DFT results

HSE06 predicts that tetragonal CuGaS₂(110) covered by tetragonal Si₃Ge(112) [diamond structure (110)] (remark: not checked against measurements) has a barrier height for electrons going from CuGaS₂ to Si₃Ge of -0.29 eV.